Computed values

DFT-PBEsol predicts that a WNi₃Zn₂(101) slab in P4/mmm (5.1 Å thin film) has a density of states within about 0.2 eV of the Fermi level of 0.798 states/eV per atom. DFT-r2SCAN gives Zn substituting for Ga (next to 1 In, 2 S and 1 Se) in a sheet of In3Ga3SSe5 (1 in 9) a net spin moment of the cell of 1 μB and a largest spin moment on one atom of 0.140 μB. r2SCAN+D3(BJ)-ATM+SOC gives La replacing Ta (La_Ta) (site 2 of 2) in monoclinic tantalum ditelluride in C2/m (doped with 16.7% lanthanum) a density of states within about 0.4 eV of the Fermi level of 0.538 states/eV per atom. DFT-r2SCAN predicts that the (101) surface of Mg2TiAu3 in P4/mmm (9.1 Å film) has a surface energy of 1.30 J/m2. DFT (LDA) predicts that a neutral vacant Se site (Va_Se) (site 2 of 5) in Sn₃GeS₃Se₅ in P3m1 (48-atom simulation cell, with respect to the elemental phases) (remark: doubtful: it includes the strain energy of another functional's geometry) has a formation energy of 1.30 eV. DFT-r2SCAN predicts that Cd₆Se₅Te in P31m has a volume of 29.9 Å³/atom. PET-OMat-S (machine-learned potential) gives BiAlTe₃ in P2₁/m a formation energy of -0.27 eV/atom. DFT-PBEsol gives a Cd₂OSe(100) slab in Pnma (12.0 Å thin film) (remark: doubtful: the gap is so narrow that the bands may be crossed or inverted) a calculated band gap of 0.04 eV. evGW@r2SCAN predicts that neutral antisite Ga on the In sublattice (Ga_In) (site 3 of 3) in Sc₃In₃Ga₂N₈ in Cm (calculated in a cell of 48 atoms) has a calculated widest gap near the Fermi level of 2.193 eV and a calculated gap between filled and empty levels of 2.193 eV. DFT-r2SCAN predicts that SiGe3C4 in Cm has a mean electron effective mass of 0.57 m_e. optB88-vdW gives CuAs₇PS₇Br in P2₁/c a calculated widest gap near the Fermi level of 1.839 eV and a calculated gap between filled and empty levels of 1.839 eV. DFT-PBEsol gives a MgZn₆Ga₂(010) slab in Immm (7.4 Å thin film) a density of states within about 0.2 eV of the Fermi level of 0.381 states/eV per atom. DFT-r2SCAN predicts that a Rb₂NiAs₂(100) slab in Cmcm (6.8 Å thin film) (remark: doubtful: it includes the strain energy of another functional's geometry) has a surface energy of 0.26 J/m2. SOGGA predicts that PbSn₃S₄ in Pm has a mean electron effective mass of 0.21 m_e. DFT (LDA) predicts that Zr₂Si (dizirconium silicide) in I4/mcm has a density of states within about 0.4 eV of the Fermi level of 0.629 states/eV per atom. DFT-PBEsol gives Li₂GeS₃ (lithium metathiogermanate) in Imm2 a hole mass (harmonic mean over directions) of 1.038 m_e. r2SCAN+D3(BJ) predicts that Mo₃ReS₆Se₂ in Imm2 has a density of states within about 0.4 eV of the Fermi level of 0.260 states/eV per atom. PET-OMAD-S (machine-learned potential) gives the neutral N interstitial (Nᵢ) in Ti₂ZnO in P2₁/m (32-atom simulation cell, with respect to the elemental phases) a formation energy of -1.90 eV. DFT (LDA) gives a slab model of the (010) surface of ordered GaP₀.₅As₀.₅ (~14 Å slab cut parallel to {11-20} of the hexagonal parent structure, with N occupying the outermost As sites) an electron affinity of 4.38 eV. DFT-HSE06 predicts that the neutral B interstitial (Bᵢ) in V₆IrAu in Pm3̄ (calculated in a cell of 32 atoms) has a density of states within about 0.4 eV of the Fermi level of 0.724 states/eV per atom. SCAN+rVV10 gives the (010) surface of Cd5S2Se2Te in Cm (4.3 Å film) (remark: doubtful: it includes the strain energy of another functional's geometry) a surface energy of 0.38 J/m2. PBEsol+DMFT gives Mn₆Co₅Ni in Immm a calculated band gap of 0.00 eV. DFT-PBEsol gives MgFeRhPt in F4̄3m a lattice constant a of 6.073 Å. sX-LDA gives the (100) surface of Cd2SeTe in P4/nmm (6.2 Å film) (remark: doubtful: the step to a band edge, which was taken from another method's bands, may not hold here) a calculated band gap of 0.00 eV. DFT-PBEsol predicts that C replacing N (C_N) (site 5 of 6) in Zn₃Al₂Zr₃N₈ in Cm (sublattice concentration 1/16) (remark: doubtful) has a net spin moment of the cell of 0.333 μB and a largest spin moment on one atom of 0.118 μB. DFT-r2SCAN gives Ba2Bi in I4/mmm a density of states within about 0.4 eV of the Fermi level of 0.535 states/eV per atom. SCAN+rVV10 gives K2TlPO4 in Imm2 (remark: doubtful) a hole mass (harmonic mean over directions) of 1.407 m_e. DFT-PBEsol predicts that Pt replacing Ni (Pt_Ni) in half-Heusler NiMnSb in F4̄3m (sublattice concentration 1/8) has a density of states within about 0.4 eV of the Fermi level of 0.304 states/eV per atom, a spin polarisation near the Fermi level of 64.64 %, a net spin moment of the cell of 32 μB and a largest spin moment on one atom of 3.650 μB. DFT-r2SCAN gives P substituting for O in rock-salt ZnO in Fm-3m (1 in 27) a substitution energy of 6.08 eV. DFT-r2SCAN predicts that a TiRh₆Al₅(010) slab in Cmmm (12.6 Å thin film) has a density of states within about 0.2 eV of the Fermi level of 0.377 states/eV per atom. r2SCAN+rVV10 gives a WMo₂Cr(110) slab in P4mm (6.5 Å thin film) a density of states within about 0.2 eV of the Fermi level of 0.787 states/eV per atom. DFT-r2SCAN gives a Co₃PdNi(001) slab in Cmcm (8.1 Å thin film) a net magnetic moment of 1.36 μB/atom.